Calculated properties

compound  system  functional  remark  initial-state contribution to the O 1s binding energy shift from the average over O atoms in the defect-free film [eV]  initial-state ΔBE(O 1s) vs. the same atom without the defect [eV]
indium zinc oxide (amorphous, 1 In per 5 Zn)  O atom (bonded to 3 In and 2 Zn; to 2 In and 2 Zn without the defect; 3.49 Å from the defect) at an O vacancy (charge 0; the missing O was bonded to 3 In and 2 Zn; nearest metals In at 1.5 Å, Zn at 2.2 Å, Zn at 2.3 Å, In at 2.6 Å and In at 2.6 Å)  r2SCAN meta-GGA  not checked against measurements; a learned potential made the glass; with the core hole its sign may differ  -0.08  0.05